First-principles data

At the TM level, tetragonal VMnCoGe (P4mm) shows a V/N of 11.7 Å^3/atom.

According to DFT-PBEsol, tetragonal Y2CuZn4Ga3 (P-4m2) has a V/N of 17.2 Å^3/atom.

At the BEEF-vdW level, Mg2Sc6O (Fm-3m) shows a V/N of 21.0 Å^3/atom.

At the PET-OMat-S (machine-learned potential) level, Zn2Pb3S3Se2 (R-3m) shows a V/N of 23.6 Å^3/atom.